First-principles data

crystal & case & theory & remark & result \\
\hline
regular O atom (as a self-trapping site) near the interface of amorphous HfO2 on amorphous SiO2 & 4.6 Å into the amorphous HfO2 from interface 2, at a site bonded to 2 Hf, Fermi level at the VBM of amorphous HfO2 & HSE06 & one site in one model; not checked against measurements & formation energy from the neutral site as built, charge +1 -0.42 eV; formation energy from the neutral site as built, charge 0 0.00 eV \\
regular Hf atom (as a self-trapping site) near the interface of HfO2/SiO2 on Si(110) & 0.5 Å into the amorphous SiO2 from interface 3, the second interface of SiO2 with HfO2, at a site bonded to 5 O, Fermi level at the VBM of Si & HSE06 & one site in one model; not checked against measurements & formation energy from the neutral site as built, charge 0 0.00 eV \\